DFT results

## FeSi₂ (P4/mmm, no. 123)
OFR2 results
average DOS within approximately ±0.4 eV of the Fermi level: 0.405 states/eV per atom

## Zr₄PtGa (I422, no. 97), yttrium on the zirconium site (Y(Zr)), sublattice concentration 1/16
PBEsol results
substitution energy: 0.4 eV

## Ta₅CN₄ (P6̄m2, no. 187), neutral vacant carbon site (Va(C)), 40 atoms per supercell, pure elements as reference
HSE06 results
remark: doubtful: it includes the strain energy of another functional's geometry
formation enthalpy: 2.0 eV

## Rb₂CdSnTe₄(100) surface (I4̄2m, no. 121), d_slab = 13.1 Å
HSE06 results
average nearest-neighbor distance: 3.022 Å
separation of the film's two opposite outermost atomic planes: 12.02 Å
shortest interatomic contact: 2.756 Å

## IrCo₂Cu₂Al₅ (C2/m, no. 12), silicon on the aluminum site (Si(Al)) (next to 3 Al, 3 Co, 3 Cu and 2 Ir), sublattice concentration 1/15
rVV10 results
remark: doubtful: it includes the strain energy of another functional's geometry
substitution energy: 0.2 eV

## NiSe₂ (I4₁/amd, no. 141), iron on the nickel site (Fe(Ni)), sublattice concentration 1/8
PBEsol results
cell length a: 6.879 Å
c-axis lattice parameter: 9.700 Å
mean distance between the dopant and its 6 nearest neighbours: 2.349 Å
atomic volume change ΔΩ/Ω_0: 0.033 %

## Ti2CoIr3 (Pmn21)
MACE-MPA-0 (machine-learned potential) results
bulk elastic modulus: 245 GPa

## MgHg₂Te₃(010) surface (Imm2, no. 44), d_slab = 20.6 Å
HSE06 results
calculated bandgap: 1.3 eV